Formula & Space group & Functional & Bulk elastic modulus [GPa] \\
\hline
Pd$_{5}$CrSe & P4/mmm & r2SCAN & 148 \\
Pd$_{2}$Ta & Immm & r2SCAN & 225 \\